{"formula": "Sr4O3F2", "sg": "C2/m", "case": "(010) surface, 5.4 Å film", "xc": "HSEsol", "calculated electronic band gap [eV]": 2.56}
{"formula": "Ag4 Cu1", "case": "(001) thin film, about 9 Å thick ({111} on the underlying cubic axes)", "xc": "hybrid DFT (HSE06)", "calculated electronic band gap [eV]": 0.00}
{"formula": "Ti6Al2PN", "sg": "C2/m", "xc": "DFT (LDA)", "calculated electronic band gap [eV]": 0.00}
{"formula": "Al4 Cu1 Mo1(101) surface", "sg": "P4/mmm", "case": "6.7 Å film", "xc": "hybrid DFT (HSE06)", "calculated electronic band gap [eV]": 0.00}
{"formula": "Ca1 Rh1 Sb2", "sg": "R3m", "xc": "hybrid DFT (HSE06)", "calculated electronic band gap [eV]": 0.00}
{"formula": "Cd4 Hg1 S4 Te1(100) surface", "sg": "Imm2", "case": "4.2 Å film", "xc": "hybrid DFT (HSE06)", "calculated electronic band gap [eV]": 2.09}
{"formula": "Au6 Si1 Sr1", "sg": "R-3m", "xc": "vdW-DF2", "calculated electronic band gap [eV]": 0.00}
{"formula": "MoNi2Si3", "sg": "Pmc21", "xc": "HSE12s", "calculated electronic band gap [eV]": 0.00}